Calculated properties

1. Ti2SiC in P63/mmc, interstitial Mg: r²SCAN (remark: with the framework broken) binding energy of one added Mg atom -2.33 eV
2. AcPdSi3 in I4mm: r²SCAN elongation of the equilibrium shape 1.15, flatness of the equilibrium shape 1, share of the equilibrium shape on its main form of face 27 %, mean surface energy of the equilibrium shape 1.11 J/m², formation energy of a 5 nm particle -0.511 eV per atom, sphericity of the equilibrium shape 0.96
3. RuNbO4 in I41md, V(O)⁰: r²SCAN with the RPA's correction energy of a vacancy of O with the RPA's correction 4.33 eV
4. KTP-type RbSnO(AsO4), (201)-oriented surface: r²SCAN surface energy 0.90 J/m2
5. SrLa4Si3O13 in P-3: r²SCAN magnetic moment 0.00 μB/atom
6. V2Ru3In in P4/mmm, (001) surface: r²SCAN work function 3.97 eV
7. V2W5Mo5 in C2/m: r²SCAN magnetic moment 0.00 μB/atom
8. Na7Sr8Mn8PdH48(001) surface in P1: r²SCAN (remark: may be polar) surface energy 0.38 J/m2
9. SrYCuS3 in Pnma, elements: metals: r²SCAN energy of the cheapest swap of two unlike atoms 1.48 eV
10. Cs2AgTaS4 in Fddd: r²SCAN magnetic moment 0.00 μB/atom
11. CuBe2GaTe4 in I-4: r²SCAN formation energy -0.39 eV/atom
12. SrAlGeH in P3m1: HSE theoretical least direct gap 1.79 eV